Simulation summary

Q: What does HISS give for AgGaCl3Br [P1]?
A: The calculated electronic band gap is 5.39 eV.

Q: What does HSE give for cubic lithium silver oxide LiAgO [No. 216]?
A: The calculated electronic band gap is 0.18 eV.

Q: What does mBEEF give for hexagonal Hf$_2$Ti$_2$Al$_3$ intermetallic [No. 191]?
A: The calculated electronic band gap is 0.00 eV.

Q: What does PBE0 give for tetragonal strontium aluminum selenide SrAl$_2$Se$_4$ [No. 97] (using the CaAl$_2$Se$_4$ cell parameters)?
A: The calculated electronic band gap is 4.59 eV.

Task: estimate the HSEsol+SOC result for AgSn3 [P4/mmm].
Answer: calculated electronic band gap 0.00 eV

Task: estimate the PBEsol+SOC result for orthorhombic MnIrRhSn intermetallic [No. 47] (remark: not the ground state).
Answer: calculated electronic band gap 0.00 eV

Task: estimate the DD-r2SCANH result for monoclinic ClF [No. 14] (external pressure of 4.5 GPa).
Answer: calculated electronic band gap 5.37 eV

Task: estimate the HSE result for rhombohedral calcium lanthanum niobium oxide Ca$_2$LaNbO$_6$ [No. 146] ((0001) in-plane biaxial strain of +2%, no out-of-plane cell relaxation).
Answer: calculated electronic band gap 5.29 eV

Task: estimate the HSE result for triclinic ordered Sn$_{0.2}$Ge$_{0.7}$Si$_{0.1}$ [No. 1].
Answer: calculated electronic band gap 0.63 eV

Q: What does HSE give for orthorhombic strontium oxide SrO$_2$ [No. 63] (uniaxial strain ∥ [001]: +1.5%)?
A: The calculated electronic band gap is 4.41 eV.

Task: estimate the HSE result for tetragonal Y$_3$Rh$_2$Ag intermetallic [No. 123] ((001) in-plane biaxial strain of +1.5%, no out-of-plane cell relaxation).
Answer: calculated electronic band gap 0.00 eV

When KTaO3 (Pm-3m) is measured, the band gap is 3.5 eV (n-type).
Q: What does r2SCAN0 give for KTaO3 [Pm-3m] (+3.6% shear strain between [110] and [001])?
A: The calculated electronic band gap is 4.50 eV.